2H-WSe$_2$, shear strain of +4.5% between the [1$\bar{1}$00] and [11$\bar{2}$0] directions by LDA => energy relative to the unstrained cell 10.46 meV/atom, shear stress 3.781 GPa
ScGaO$_3$ in R$\bar{3}$, no. 148 by HSE06 => theoretical band gap 6.20 eV
CrPtPdCu in F222, no. 22 by r2SCAN => volume 13.9 Å³/atom
Se2S in C2 by r²SCAN+D4 => formation energy 0.00 eV/atom
ordered AlSe$_{0.5}$S$_{0.5}$ in P2/m, no. 10 by PBEsol (remark: doubtful) => hole mass (harmonic mean over directions) 0.771 m_e
K$_2$SnH$_6$ in P$\bar{3}$m1, no. 164 by PBEsol => bulk modulus 20 GPa
ordered Cs$_{0.5}$K$_{0.5}$HS in Pm, no. 6 by optB88-vdW => volume 26.8 Å³/atom
MoHf$_2$C$_3$ in P3m1, no. 156 by PET-OMat-S (machine-learned potential) => formation energy -0.09 eV/atom
BiAsO4 in I41/a, -0.5% biaxial strain in the (110) plane by r2SCAN => lattice constant c 11.64 Å, density 7.642 g/cm³, mean distance to the nearest neighbour 1.818 Å, shortest distance from As to its first shell of neighbours 1.698 Å, longest distance from As to its first shell of neighbours 1.701 Å, strain normal to the (110) plane 0.530 % [expt.: unstrained BiAsO4 (H0_4 type, I41/a): a = 5.09, c = 11.71 Å; unstrained BiAsO4 (tetrarooseveltite, scheelite type, I41/a): density = 7.64 g/cm³ (from X-ray cell)]
NbZr$_2$C in Cmcm, no. 63, +2% (010) biaxial strain by HSE06 => theoretical band gap 0.00 eV
Cd$_3$SSe$_2$ in I$\bar{4}$m2, no. 119 by LAK => theoretical smallest direct gap 1.496 eV
Al2NP in P3m1, at 5 GPa by vdW-DF2 => volume 15.5 Å³/atom
CaLaSi$_2$ in Amm2, no. 38 by PBEsol => formation energy -0.68 eV/atom
LiOsF$_6$ in R$\bar{3}$, no. 148 by HSE06 => formation energy -2.27 eV/atom
ordered Hf$_{0.5}$Ti$_{0.5}$Al$_2$ in F$\bar{4}$3m, no. 216 by PBEsol => density of states within about 0.2 eV of the Fermi level 0.392 states/eV per atom, shear modulus (Hill average) 97.90 GPa, Young's modulus (Hill average) 231.3 GPa, elastic constant C11 259.8 GPa, elastic constant C12 51.54 GPa, elastic constant C44 93.96 GPa
AgTeO in P1, no. 1 by r2SCAN => lowest optical phonon at the zone centre (negative if imaginary) 35.33 cm⁻¹, mean electronic relative permittivity 8.246, long-wavelength refractive index (mean over directions) 2.872
MgZr$_3$Pt$_2$AuAl$_2$ in Amm2, no. 38 by HSE06 => theoretical band gap 0.00 eV
ScInS$_2$ in P6$_3$/mmc, no. 194, -4.5% (0001) biaxial strain by PET-OMAD-S (machine-learned potential) (remark: without LO-TO splitting) => highest zone-center phonon 377 cm-1
AgHg$_2$ScSe$_4$ in I$\bar{4}$2m, no. 121 by HSE06 => theoretical smallest direct gap 1.550 eV
Ta$_3$W$_2$Ti in Cmm2, no. 35 by PBEsol => density of states within about 0.2 eV of the Fermi level 1.145 states/eV per atom, shear modulus (Hill average) 61.80 GPa, Young's modulus (Hill average) 169.1 GPa, Drude plasma energy (mean over directions) 5.948 eV, resistivity times mean free path, ρλ (mean over directions) 6.945 10⁻¹⁶ Ω m², Poisson's ratio (Hill average) 0.368
BaCaPCl in R3m, no. 160 by r2SCAN => theoretical smallest direct gap 1.738 eV
ordered In$_{0.75}$Al$_{0.25}$Bi in P$\bar{4}$m2, no. 115 by B1WC (remark: doubtful: the run may have ended in a false, metastable or unconverged electronic or spin state) => theoretical smallest direct gap 0.405 eV
L12 TiPt$_3$, +2% axial strain in the [111] direction by MGGAC => density of states within about 0.2 eV of the Fermi level 0.340 states/eV per atom, mean Fermi velocity 2.783 10⁵ m/s
Cs2SCl4Br2 in I4/mmm by PBEsol => lowest optical phonon at the zone centre (negative if imaginary) 43.21 cm⁻¹, mean electronic relative permittivity 3.929, long-wavelength refractive index (mean over directions) 1.982, birefringence (extraordinary less ordinary index) 0.123